Calculated properties

* bare Mo(110), reaction pyrrole → C4H4N* + H* (by C-H scission), 1.12 nm² cell: optB88-vdW//r²SCAN+rVV10 (remark: not checked against measurements) energy of the adsorbed products relative to the separated reactants -2.29 eV
* Ru (0001), bare, reaction HfCl4 → HfCl3* + Cl* at a full inhibitor layer of trichloro(propyl)silane (bound by Si(nPr)Cl3 → SiC3H7Cl* + 2 Cl*; 1.3 per nm²), 1.57 nm² supercell: r²SCAN+rVV10 (remark: not checked against measurements; the inhibitors move aside, over an unknown barrier) energy of the adsorbed products relative to the separated reactants -2.84 eV
* low-quartz SiO2 (0001) surface covered with geminal silanols at 9.7 OH groups per nm², etch step (*O)SiCl3 + HCl(g) + H2O(g) → *OH + H2O(g) + SiCl4(g) (HCl breaking the last Si-O back bond, with H2O as the proton's relay; once the site has reacted with 1 HCl), 1.44 nm² surface cell: HSE06-D3(BJ)//r²SCAN+rVV10 with a ωB97M-V cluster correction (remark: not checked against measurements) ΔE_rxn with reactants and products at infinite separation 0.12 eV, reaction energy ΔE_r (free reactants to adsorbed products, desorption excluded) -0.56 eV, E(both gaseous products desorbed) − E(both adsorbed) 0.68 eV
* surface decomposition of CHCHC* to CCHC* + H* on the Al termination of Al3Ti(110): RPBE//rev-vdW-DF2 (remark: not checked against measurements) reaction energy with each species adsorbed separately 0.38 eV